DFT results

When SnGeSi2O8 [P1] is calculated with r²SCAN (remark: doubtful: it includes the strain energy of another functional's geometry), the energy of mixing from SnSiO4 and GeSiO4 in the C2 structure is -6.461 meV/atom.